DFT-r2SCAN gives a neutral Co vacancy (site 2 of 4) in NiCo$_{8}$Zr$_{3}$ in Cm (36-atom cell) a density of states N(E) averaged over approximately E$_{F}$ ± 0.4 eV of 0.991 states/eV per atom, a spin polarisation near the Fermi level of -47.60 %, a net μ$_{spin}$ per cell of 28.89 μ_B and a largest single-site spin moment (m$_{max}$) of 1.754 μ_B.
HSEsol gives neutral interstitial Y in YLa$_{6}$S$_{8}$ in I4/mmm (30-atom cell) a density of states N(E) averaged over approximately E$_{F}$ ± 0.4 eV of 0.404 states/eV per atom.
DFT-r2SCAN predicts that a neutral Pd-on-Cu antisite (site 3 of 4) in Sn$_{5}$Cu$_{4}$Au$_{2}$Pd in P3m1 (36-atom cell) has a density of states N(E) averaged over approximately E$_{F}$ ± 0.4 eV of 0.401 states/eV per atom.
DFT-PBEsol gives Mn substituting for Fe in FeCo3Ga2 in P-3m1 (16.7% Mn) a density of states N(E) averaged over approximately E$_{F}$ ± 0.4 eV of 0.543 states/eV per atom, a spin polarisation near the Fermi level of 7.38 %, a net μ$_{spin}$ per cell of 30.03 μ_B and a largest single-site spin moment (m$_{max}$) of 2.865 μ_B.